First-principles data

formula	symmetry	case	method	remark	result
a-InGaZnO<sub>4</sub> (cooling rate 270 K/ps)	-	O atom (neighbours Zn at 1.91 Å (which has 5 O), Zn at 2.03 Å (3 O), In at 2.09 Å (5 O), Zn at 2.36 Å (5 O); 2.6 Å from the defect) at interstitial H (charge -1; as H on metal; nearest metals Zn at 1.6 Å, In at 1.8 Å, Zn at 3.0 Å, Ga at 3.2 Å and In at 3.3 Å)	LAK on r2SCAN geometries	such values missed their lab check; a learned potential made the glass; usually not the lowest form at this charge; includes a lasting rearrangement of the glass	¹⁷O QCC (C_Q) 3.65 MHz; η<sub>Q</sub> 0.49
amorphous SiO<sub>2</sub> with 4.1×10¹⁴ OH/cm²	-	reaction Mo(CO)6 → Mo(CO)5* + CO at a full inhibitor layer of butyl(dimethylamino)dimethylsilane (bound by SiMe2(nBu)(NMe2) + H* → SiC6H15* + C2H7N; 2.1 per nm²), less one molecule per cell,, in-plane cell area 1.45 nm²	optB88-vdW//r2SCAN+rVV10	not checked against measurements; one patch of a glass that a learned potential made; the slab has a lower form	energy of the transition state with respect to the separated reactants 0.55 eV; ΔE‡ (from the adsorbed state) 1.31 eV; change in transition-state energy on inhibition, inhibited minus uninhibited, most favourable site on each surface 0.40 eV; energy change of reaction from isolated reactants to adsorbed products 0.15 eV; ΔE, separated reactants → separated products 0.45 eV
PdCl<sub>2</sub> bulk	Pnnm	etch reaction PdCl2(s) + 2 NH3(g) → PdCl2(NH3)2(g)	HSE06-D3(BJ)//r2SCAN+rVV10	only r2SCAN+rVV10 has a lab check's verdict	ΔE<sub>rxn</sub> per atom removed (overall reaction) -0.67 eV
Ge-terminated Si(001)-(2×1), clean apart from the reaction site, with Ge as the top atomic layer	-	reaction C2H5* → H* + C2H4(g) (β-hydride elimination; the group's β H atom goes to a surface Ge atom that is two bonds from its site) at the two atoms of one dimer (Ge-C2H5 and Ge-H), in-plane supercell area 2.36 nm²	rev-vdW-DF2//r2SCAN+rVV10	not checked against measurements; a spin crossing wasn't calculated; a state with two lone dangling bonds may have a lower, spin-polarized form	energy barrier 1.69 eV; E<sub>a</sub>,rev (from adsorbed products) 0.41 eV
monoclinic HfO2	P21/c	S on O's site, on the O site with 3 Hf neighbours at a mean 2.08 Å, net spin 1 μB at charge +5 and 0 μB at charge +4	HSE06	it has rearranged away from the named sites; one charge is never the lowest (negative U); the same atoms are lower as another defect; an unsure charge correction; such values missed their lab check	emission FWHM at 0 K for electron capture in charge state +5 0.50 eV
α-germanium	-	(Va<sub>Ge</sub>–Va<sub>Ge</sub>) defect complex, at the measured lattice, charge -2, spin 1, about C2h symmetry, nucleus: Ge with 3 Ge at 2.48 to 2.52 Å, with the most spin, mean of 4 alike	HSE06	the ground state is unsure; probably depends on the cell's size; the isotropic part lacks core polarization	isotropic ⁷³Ge hyperfine constant -61.4 MHz; ⁷³Ge axial hyperfine parameter b (defined by A∥ = a + 2b) -3.13 MHz
non-crystalline In–Ga–Zn oxide with [In]:[Ga]:[Zn] = 4:2:3	-	In atom (bonded to 6 O at 2.06 to 2.57 Å), pristine, quenched model 5	r2SCAN with semicore states	such values missed their lab check, which had only other elements; a learned potential made the glass	¹¹⁵In NMR quadrupolar coupling parameter C_Q -202 MHz
alpha-Al2O3	R-3c	Si on Al's site, in its lowest form at each charge	DD-r2SCAN	not checked against measurements	relaxation volume (charge state +1, electron reservoir at the VBM) -2.6 Å³; relaxation volume in charge state +1 with the Fermi level at the conduction band minimum 5.5 Å³; formation energy shift per percent of tensile biaxial (001) strain, q = +1, at E<sub>F</sub> = E<sub>V</sub> 159 meV/%; strain derivative of the defect formation energy under uniaxial tension along [100], charge state +1, Fermi level at the VBM 56 meV/%